First-principles data

SevenNet-0 (machine-learned potential) gives trigonal CdZnNF (P3m1) an elastic constant C44 of 7.89 GPa, a ν_H of 0.311, an aggregate compressional wave velocity V_P of 3.203 km/s, a transverse elastic wave velocity in the polycrystal of 1.678 km/s and a Debye temperature from elastic constants of 219.7 K.
GGA-PBEsol predicts that the (100) surface of RuCo5 (C2/m) (12.2 Å film) (remark: doubtful) has a N(E) within ~0.2 eV of E_F of 1.303 states/eV per atom.
EAM (force field) predicts that cubic AgCo3 (Pm-3m) has a volume of 12.9 A^3/atom.
PET-MAD-S 1.6+D3(BJ) (machine-learned potential) predicts that cubic ordered AlAs0.75P0.25 (P-43m) has a G_VRH of 41.96 GPa, an isotropic Young's modulus in the Voigt–Reuss–Hill (VRH) scheme of 105.5 GPa, a maximum zone-centre vibrational frequency of the computational cell of 400.8 1/cm, an enthalpy of mixing ΔH_mix from the F-43m end members AlAs and AlP of 5.062 meV per atom, a ν_H of 0.257 and a hardness (Vickers, empirical estimate) of 6.336 GPa.